Q: What does HSE06-D3(BJ)//r²SCAN+rVV10 give for a neutral C atom on As's site in clean GaAs(001)-β2(2×4) (2.55 nm² cell) (remark: r2SCAN+rVV10 missed its lab check; a carrier lies partly on the slab's underside; its electronic state is in doubt; may include the trapping of the dopant's carrier)?
A: The segregation energy from the seventh atomic layer to the top atomic layer (negative if favourable) is 0.06 eV, the segregation energy from the seventh atomic layer to the third atomic layer (a fourfold site) (negative if favourable) is -0.61 eV, the segregation energy from the seventh atomic layer to the third atomic layer (a threefold site next to one anion) (negative if favourable) is 0.14 eV and the segregation energy from the seventh atomic layer to the fifth atomic layer (negative if favourable) is -0.15 eV.